{"compound": "tetragonal ordered GaAs0.4Sb0.6", "space_group": "I-4m2, No. 119", "system": "(100) slab, 6.3 Å film", "method": "HSE06", "ionization energy [eV]": 4.9}